With r²SCAN, we obtain for As4Be3Mn2N4Ni8Si3Th4 [I4/mmm, #139] (remark: the magnetic order is undecided) a net spin moment of 0.27 μB per atom. Calculations on barium niobium cobalt arsenide (BaNb2Co2As4) [Amm2, #38] (spin-unpolarized) with r²SCAN yield a ΔH_f of -0.58 eV atom⁻¹.